formula  symmetry  system  theory  remark  result
Ru<sub>3</sub>OsGa<sub>4</sub>Al<sub>4</sub>  C2, No. 5  -  Meep, on r2SCAN with the gap of HSE06  -  ER of the wire-grid polarizer (WGP) at 365 nm 46.6 dB
MgTi<sub>2</sub>C  P6<sub>3</sub>/mmc, No. 194  -  GGA-PBEsol  -  total magnetic moment per atom 0.00 μ_B/atom
BaLaThCu3Sb4  I212121  -  r2SCAN+rVV10  -  bulk modulus B<sub>0</sub> 74 GPa
In2Ga4O9  P-3c1  -  r²SCAN  -  lattice contribution to the thermal conductivity along a at 300 K (Boltzmann transport, r2SCAN functional) 6.34 W m⁻¹ K⁻¹; component of the lattice thermal conductivity tensor along b at 300 K (DFT-r2SCAN, BTE) 6.34 W m⁻¹ K⁻¹; lattice thermal conductivity κ<sub>L</sub> in the c direction at 300 K from the phonon BTE with the r2SCAN functional 8.68 W m⁻¹ K⁻¹; r2SCAN BTE mean free path Λ<sub>50</sub> at 50% thermal conductivity accumulation at 300 K 43.6 nm; isotopically pure average lattice thermal conductivity at 300 K (r2SCAN, BTE) 7.19 W m⁻¹ K⁻¹; four-phonon scattering fraction for heat-carrying modes at 300 K from the Boltzmann transport equation with r2SCAN 7.0 %
Cs<sub>2</sub>K<sub>4</sub>Pd<sub>3</sub>C<sub>6</sub>  C222<sub>1</sub>, No. 20  -  r²SCAN  -  bulk modulus B<sub>0</sub> 36 GPa
MgCdZnAs<sub>2</sub>  I4<sub>1</sub>/acd, No. 142  -  r²SCAN  -  volume per atom 23.1 Å3/atom
Sc<sub>3</sub>Zn<sub>3</sub>O  Fd-3m, No. 227  -  r²SCAN  -  G 83 GPa; modulus of elasticity in tension 199 GPa
(C<sub>2</sub>H<sub>6</sub>)(CH<sub>4</sub>)(HCl)<sub>2</sub>(PBrF<sub>2</sub>)  P1, No. 1  (10-1)-oriented surface  r2SCAN+rVV10  perhaps lowered by a distortion  surface energy γ 0.09 J/m^2
ZrNb<sub>3</sub>O  P4/nmm, No. 129  (001)-oriented surface  r²SCAN  -  surface energy γ 0.95 J/m^2
CoPdCu<sub>2</sub>  P-6m2, No. 187  -  r²SCAN  -  G 61 GPa; modulus of elasticity in tension 165 GPa
MgWMoN4  R3m  -  r²SCAN  -  G 216 GPa; modulus of elasticity in tension 524 GPa
L12 zirconium trialuminide  Pm-3m, No. 221  -  r²SCAN  -  total magnetic moment per atom 0.00 μ_B/atom